HSE06 run on monoclinic Cs2 K2 Ni1 O4 (Cm) finished: average distance d_avg from Cs to the 4 nearest atoms = 2.892 Å, average distance d_avg from K to the 4 nearest atoms = 2.777 Å
HSE06 run on monoclinic Cs2 O4 Rb2 Rh1 (Cm) finished: average distance d_avg from Cs to the 4 nearest atoms = 2.946 Å, average distance d_avg from Rb to the 4 nearest atoms = 2.891 Å